Computed values

We ran PET-MAD-S 1.6 (machine-learned potential) on Y2AgPt5P2 (I4mm, No. 107) and found that its bulk modulus B is 143 GPa.

We ran PET-MAD-S 1.6 (machine-learned potential) on In4NP2As (Pm) and found that its bulk modulus B is 73 GPa.

We ran GFN1-xTB (tight binding) on BeCu2Br4 (I-42m, No. 121) and found that its bulk modulus B is 26 GPa.

We ran AM05 on NaLiTe (F-43m, No. 216) and found that its bulk modulus B is 23 GPa.